gas-phase protolysis Ru(CH3)Cp(CO)2 + HCOOH → Ru(HCOO)Cp(CO)2 + CH4 | ωB97X-D3(BJ) | length of the reacting Ru–C bond in the first reactant: 2.12 Å | MBO(Ru–C) for the reacting bond in the first reactant: 0.94 | first reactant's Hirshfeld charge on ruthenium: 0.33 e | r(H-O) for the reacting bond of reactant 2: 0.97 Å | Mayer bond order of the second reactant's reacting hydrogen–oxygen bond: 0.95